r²SCAN run on Ca3La2N4 (C2/m) finished: energy above the convex hull = 78 meV atom⁻¹, cohesive energy = 4.83 eV atom⁻¹, calculated density = 4.43 g/cc
r²SCAN run on Tl2Pt(CN)4 (P2_1/c) finished: 6s orbital population per Tl atom (occupied states) = 1.9, DOS-weighted average of E − E_VBM over occupied Tl 6s states = -2.57 eV, 6p orbital population per Tl atom (occupied states) = 0.6, DOS-weighted average of E − E_VBM over occupied Tl 6p states = -3.08 eV, 5d orbital population per Pt atom (occupied states) = 8.5, DOS-weighted average of E − E_VBM over occupied Pt 5d states = -2.93 eV